First-principles data

tetragonal Zn2HgMgTe4 (I-42m, No. 121)
functional: PBEsol
hole effective mass m_h* harmonically averaged over directions: 0.190 m_e
G_Hill: 17.10 GPa
Young's modulus (Voigt–Reuss–Hill average): 45.42 GPa
c11: 56.99 GPa
c12: 36.25 GPa

tetragonal SnRaLiNaSe4 (I-4, No. 82)
functional: mBEEF
hole effective mass m_h* harmonically averaged over directions: 1.361 m_e
excess enthalpy over a mechanical mixture of I-42m Li2RaSnSe4 and I-42m Na2RaSnSe4: -8.668 meV/atom

PbSi5C6 (P-4m2)
functional: TASK
remark: doubtful
hole effective mass m_h* harmonically averaged over directions: 0.790 m_e

triclinic GaCsGeSeS3 (P1, No. 1)
functional: LDA
remark: doubtful
hole effective mass m_h* harmonically averaged over directions: 1.438 m_e

tetragonal CaLi2OTe (P4/mmm, No. 123)
functional: r2SCAN+D4
hole effective mass m_h* harmonically averaged over directions: 0.624 m_e

monoclinic MgB2Se2S2 (Cm, No. 8)
functional: PBEsol
remark: doubtful
hole effective mass m_h* harmonically averaged over directions: 0.573 m_e

monoclinic Zn4AsPN6 (Cm, No. 8)
functional: r²SCAN
hole effective mass m_h* harmonically averaged over directions: 0.867 m_e
max. Γ phonon freq. (computed cell): 949.0 cm⁻¹
excess enthalpy over a mechanical mixture of Cmc21 Zn2PN3 and Cmc21 Zn2AsN3: 3.819 meV/atom

tetragonal AlCuBe2S4 (I-42m, No. 121)
functional: MVS
remark: doubtful
hole effective mass m_h* harmonically averaged over directions: 1.337 m_e

cubic GaPtNb (F-43m, No. 216)
functional: LDA
remark: doubtful
hole effective mass m_h* harmonically averaged over directions: 0.167 m_e

BaCa2Bi2 (P-3m1)
functional: PBEsol
hole effective mass m_h* harmonically averaged over directions: 0.309 m_e
G_Hill: 16.25 GPa
Young's modulus (Voigt–Reuss–Hill average): 41.11 GPa
c11: 50.66 GPa
c12: 22.51 GPa

hexagonal Ca3SeC3 (P-6m2, No. 187)
functional: mBJ
hole effective mass m_h* harmonically averaged over directions: 0.822 m_e

orthorhombic Pb2CaSrO6 (Pmc21, No. 26)
functional: r2SCAN+rVV10
remark: doubtful
hole effective mass m_h* harmonically averaged over directions: 1.010 m_e